We ran PBEsol on orthorhombic GaAlPBi in Pmm2 and found that its shear modulus (Hill average) is 29.52 GPa, its Young's modulus (Hill average) is 75.76 GPa, its Poisson's ratio (Hill average) is 0.283, its longitudinal speed of sound in a polycrystal is 4.217 km/s, its transverse speed of sound in a polycrystal is 2.320 km/s and its elastic Debye temperature is 261.6 K.